{"compound": "Cs2SiSb2", "space_group": "Pccn, no. 56", "method": "r2SCAN+rVV10", "density [g cm⁻³]": 4.33, "cohesive energy Ec [eV/atom]": 2.84}